{"formula": "reduced-density amorphous InGaZnO4 (ρ = 5.24 g cm⁻³)", "case": "In atom (neighbours O at 1.98, 2.06 and 2.09 Å; H at 1.90 Å; nearest metal Zn at 3.31 Å; 1.9 Å from the defect) at an O vacancy holding one H (charge 0; as H on metal; the missing O was bonded to 2 In, 1 Ga and 1 Zn; nearest metals Zn at 1.7 Å, Ga at 1.9 Å, In at 2.3 Å, In at 2.6 Å and In at 3.9 Å)", "xc": "LAK on r2SCAN geometries", "remark": "a learned potential made the glass; this form is never the stable one in HSE06", "s-like net spin within the atom's PAW radius [electrons]": 0.014, "np↑ − np↓ within the atomic PAW sphere [electrons]": 0.030, "d-orbital spin population in the atom's PAW sphere [electrons]": 0.006}
{"formula": "a-InGaZnO (In:Ga:Zn = 1:1:2)", "case": "H atom (neighbours Ga at 1.79 Å (which has 3 O), In at 1.92 Å (4 O); nearest O at 2.75 and 2.82 Å) at an O vacancy holding one H (charge 0; as H on metal; the missing O was bonded to 1 In, 1 Ga and 1 Zn; nearest metals In at 2.0 Å, Zn at 2.2 Å, Ga at 2.4 Å, Zn at 3.1 Å and Zn at 3.2 Å)", "xc": "DFT-r2SCAN", "remark": "a learned potential made the glass; it may ionize in a larger cell; this form is never the stable one in HSE06", "s-like net spin within the atom's PAW radius [electrons]": 0.005}
{"formula": "amorphous InGaO_x (In/Ga = 1/1)", "case": "H atom (neighbours Ga at 1.57 Å (which has 3 O); nearest O at 2.61 and 2.74 Å) at an O vacancy holding one H (charge 0; as H on metal; the missing O was bonded to 3 In and 1 Ga; nearest metals Ga at 2.1 Å, In at 2.5 Å, In at 2.7 Å, In at 3.2 Å and In at 3.2 Å)", "xc": "LAK on r2SCAN geometries", "remark": "a learned potential made the glass; this form is never the stable one in HSE06", "s-like net spin within the atom's PAW radius [electrons]": 0.007}
{"formula": "a-InGaZnO (In:Ga:Zn = 1:3:6)", "case": "Zn atom (neighbours O at 1.85, 1.93, 1.95 and 2.00 Å; nearest metal Zn at 2.82 Å; 5.89 Å from the defect) at an O vacancy holding one H (charge 0; as H on metal; the missing O was bonded to 1 Ga and 3 Zn; nearest metals Zn at 1.5 Å, Ga at 2.0 Å, Zn at 2.5 Å, Ga at 3.1 Å and Zn at 3.1 Å)", "xc": "DFT-r2SCAN", "remark": "a learned potential made the glass; this form is never the stable one in HSE06", "s-like net spin within the atom's PAW radius [electrons]": 0.002, "np↑ − np↓ within the atomic PAW sphere [electrons]": 0.003, "d-orbital spin population in the atom's PAW sphere [electrons]": 0.002}
{"formula": "amorphous GaZnO_x (Ga/Zn = 5/1)", "case": "O atom (neighbours Ga at 1.86 Å (which has 4 O), Ga at 1.90 Å (3 O), Ga at 1.92 Å (5 O); 3.07 Å from the defect) at an O vacancy holding one H (charge 0; as H on metal; the missing O was bonded to 3 Ga and 1 Zn; nearest metals Ga at 1.6 Å, Ga at 1.9 Å, Ga at 2.0 Å, Zn at 2.6 Å and Ga at 3.5 Å)", "xc": "LAK on r2SCAN geometries", "remark": "a learned potential made the glass; this form is never the stable one in HSE06", "s-like net spin within the atom's PAW radius [electrons]": 0.007, "np↑ − np↓ within the atomic PAW sphere [electrons]": 0.073}
{"formula": "a-InGaZnO (In:Ga:Zn = 1:2:1)", "case": "Zn atom (neighbours O at 1.94, 1.96 and 2.01 Å; H at 1.78 Å; nearest metal In at 2.86 Å; 1.78 Å from the defect) at an O vacancy with one H 3.4 Å away (charge 0; as H on metal; the missing O was bonded to 1 In, 2 Ga and 1 Zn; the metals nearest to the vacant site are In at 1.8 Å, Zn at 2.0 Å, Ga at 2.5 Å, Ga at 3.2 Å and Ga at 3.3 Å)", "xc": "HSE06 on r2SCAN geometries", "remark": "a learned potential made the glass; this form is never the stable one in HSE06", "s-like net spin within the atom's PAW radius [electrons]": 0.007, "np↑ − np↓ within the atomic PAW sphere [electrons]": 0.024, "d-orbital spin population in the atom's PAW sphere [electrons]": 0.019}